DFT results

Compound; Symmetry; Method; CBM effective mass [mₑ]
Ga2Te5; Cmc2_1; r²SCAN+rVV10; 0.39
Gd3AlVS7; P6_3; r²SCAN; 9.10
Na4U3RuN8; R-3m; r²SCAN; 2.40
Li2LaTcN4; Pmn2_1; r²SCAN; 2.70
La4AuO4I3; Amm2; r²SCAN+rVV10; 0.87
KTl2In3Cl6; C2/m; r²SCAN+rVV10; 0.42
Hf2ZrPd4Sb4; I-42m; r²SCAN; 0.87
SrBi2Mo4O16; C2/c; r²SCAN; 3.00